We ran HSE06 hybrid DFT on the point defect Ru$_{\mathrm{Ga}}$ in luzonite-type Ga$_{3}$AlAs$_{4}$ (alloy with an ordered atomic arrangement) and found that its photoluminescence linewidth at 300 K for recombination of a conduction-band electron with the defect in charge state +1 is 0.24 eV.
We ran HSE06 hybrid DFT on Bi on Al's site in Al2SbAs (P-4m2) (an ordered alloy) and found that its photoluminescence linewidth at 300 K for recombination of a conduction-band electron with the defect in charge state +1 is 0.21 eV.